When chalcopyrite ZnGeAs2 [I-42d] is calculated with revTPSS, the ΔHf is -0.10 eV atom⁻¹. Measurements on it find a formation enthalpy of -73.2 kJ/mol, or -0.19 eV/atom.
When Ag2VI3O11 [Pbca] is calculated with r²SCAN+D3, the ΔHf is -0.76 eV atom⁻¹.
We ran HSE06+D3 on orthorhombic GdAlO3 and found that its ΔHf is -3.54 eV atom⁻¹. When GdAlO3 (Pnma) is measured, the formation enthalpy is -1785 kJ/mol (perovskite, 298 K).
When IrS2 [Pnma] is calculated with MACE-MPA-0 (a learned potential that was trained on PBE), at its own relaxed structure and not DFT's, the ΔHf is -0.35 eV atom⁻¹. Measurements on IrS2 (Pnma) find a formation enthalpy of -138 kJ/mol.
When K3Cr2P3S12 [P21/c] is calculated with GGA-PBEsol, the ΔHf is -0.72 eV atom⁻¹.
When CaO is calculated with r²SCAN+D4, the ΔHf is -3.25 eV atom⁻¹. Measurements on it find a formation enthalpy of -635.5 kJ/mol, or -3.293 eV/atom (cubic, 293 K).
We ran BLYP on MoPt [Pmma] and found that its ΔHf is -0.31 eV atom⁻¹.
When Zn3In2S6 [P3m1] is calculated with GGA-PBE, the ΔHf is -0.64 eV atom⁻¹.
We ran r²SCANh on ZrCl4 [P2/c] and found that its ΔHf is -2.12 eV atom⁻¹. Measurements on ZrCl4 (P2/c) find a formation enthalpy of -980.52 kJ/mol (polycrystal, 298.15 K, chlorination calorimetry).
When farringtonite Mg3(PO4)2 [P21/c] is calculated with r²SCAN, the ΔHf is -2.83 eV atom⁻¹. Experimentally, it has a formation enthalpy of -3780.7 kJ/mol (298 K).
We ran BEEF-vdW on NaAsSe2 [Pbca] and found that its ΔHf is -0.57 eV atom⁻¹.
We ran GGA-PBE on rock-salt RbCl [Fm-3m] and found that its ΔHf is -1.98 eV atom⁻¹. In the lab, it shows a formation enthalpy of -430.5 kJ/mol (298 K).